Calculated properties

[PET-MAD-S 1.6 (machine-learned potential)] Hg4SSeTe2 (space group No. 111) (remark: without LO-TO splitting): highest zone-center phonon = 220 cm-1
[r²SCAN] MoP2 (molybdenum phosphide) (space group No. 12) (remark: without LO-TO splitting): highest zone-center phonon = 467 cm-1